According to r²SCAN+rVV10, K₂CuVSe₄ (potassium copper vanadium selenide) (space group Fddd, #70) has a calculated smallest direct gap of 1.369 eV.
At the r²SCAN level, the (101̄0) surface of Y₃CoAl₃Sn₂ intermetallic (space group P6̄2m, #189) (6.2 Å film) shows a surface energy of 1.1 J/m².
At the r²SCAN level, Sc3As2S (space group P-3m1) shows a density of states within about 0.2 eV of the Fermi level of 0.299 states/eV per atom.
At the SevenNet-l3i5 (machine-learned potential) level, Mo substituting for Zn in chalcopyrite ZnSnP2 (space group I-42d) (1 in 8) shows a substitution energy of 0.8 eV.
According to SCAN+rVV10, a neutral La monovacancy (V_La) (next to 16 Al) in La₂AgAl₇ intermetallic (space group P4mm, #99) (40-atom cell) has a density of states within about 0.4 eV of the Fermi level of 0.312 states/eV per atom.
At the HSE12s level, B substituting for C (B_C) (next to 3 Mo and 3 Zr) in Zr₂TiMoC₄ (zirconium titanium molybdenum carbide) (space group R3m, #160) (1 in 16) shows a density of states within about 0.4 eV of the Fermi level of 0.180 states/eV per atom.
At the HSE level, Cd₂HgZn₃Se₆ (cadmium mercury zinc selenide) (space group Cm, #8) shows a calculated widest gap near the Fermi level of 1.436 eV and a calculated gap between filled and empty levels of 1.436 eV.
At the HSE level, NbMo6 (space group R-3) shows a density of states within about 0.4 eV of the Fermi level of 0.417 states/eV per atom.
At the MS1 level, a neutral native B interstitial (Bᵢ) in Al₂BAs₃ (space group Imm2, #44) (30-atom cell, from the pure elements) (remark: doubtful: it includes the strain energy of another functional's geometry) shows a defect formation energy of 2.3 eV.
At the HISS+SOC level, the (001) surface of IrInO₄ (iridium indium oxide) (space group P2/c, #13) (10.6 Å film) (remark: doubtful) shows an electron affinity of 6.0 eV.
According to PET-OMAD-S (machine-learned potential), Hf₃Nb₃Pd₄Al₆ intermetallic (space group Amm2, #38) has a transverse speed of sound in a polycrystal of 2.378 km/s and an elastic Debye temperature of 308.4 K.
At the HSE level, the (110) surface of MnFe₃PtNi₃ intermetallic (space group P4mm, #99) (7.3 Å film) shows a calculated band gap of 0.0 eV.
According to r²SCAN+D4, ordered Rb₀.₅K₀.₅Ba₂BiO₅ (space group C2/m, #12) has a highest zone-centre vibration of the computed cell of 634.3 cm⁻¹ and an energy of mixing from KBa2BiO5 and RbBa2BiO5 in the Immm structure of -0.046 meV/atom.
According to vdW-DF-cx, the (112̄0) surface of ScBN₂ (space group P3m1, #156) (4.6 Å film) (remark: doubtful: it includes the strain energy of another functional's geometry) has a surface energy of 0.2 J/m².
According to HSE, the (001) surface of Ba2GeO4 (space group I4/mmm) (6.5 Å film) has a calculated band gap of 3.1 eV.
At the HSE level, a (110) film of Ta₃Nb₄Rh intermetallic (about 9 Å thick, with Mo for the outermost Nb) shows a density of states within about 0.2 eV of the Fermi level of 0.713 states/eV per atom.